Simulation summary

According to r²SCAN with HSE06 band edges, a H(i) center in barium hexafluorohafnate (space group Cmme) has a transition level above valence band (+1/-1) of 6.21 eV and a transition level below conduction band (+1/-1) of 3.31 eV.
According to r²SCAN+rVV10 with HSE06 band edges, a Sb(As) center in stibioclaudetite (SbAsO3) (space group P21/c) (under the most favorable growth conditions for the defect) has a formation energy with Fermi level in mid gap of 0.21 eV.
At the r²SCAN+rVV10 with HSE06 band edges level, C16H12N2O8 (space group P-1) shows a n type limit below conduction band of 3.06 eV.
According to HSE06 hybrid DFT, Zr on La's site in orthorhombic LaScO3 (space group Pnma) has a transition level above valence band (+1/0) of 5.03 eV, a transition level below conduction band (+1/0) of 0.82 eV, a transition level above valence band (0/-1) of 5.64 eV and a transition level below conduction band (0/-1) of 0.21 eV.